Calculated properties

The etch step (*O)Si(CH3)3 + HF(g) + NH3(g) → (*O)SiF(CH3)2 + CH4(g) + NH3(g) (HF replacing CH3, with NH3 as the proton's relay) on α-cristobalite SiO<sub>2</sub>(101) surface with 2.4 trimethylsiloxy groups/nm² and 2.4 OH/nm² (1.63 nm² surface cell) was studied in HSE06-D3(BJ)//r²SCAN+rVV10 (remark: not checked against measurements), where its combined adsorption energy of the two reactant molecules before reaction (negative = exothermic) equals -1.42 eV, its net reaction energy including product desorption, relative to the separated reactants equals -1.71 eV, its minimum ΔE<sub>rxn</sub> over the sites sampled (separated reactants → separated products) equals -1.88 eV and its ΔE from separated reactants to adsorbed products, prior to desorption equals -2.37 eV.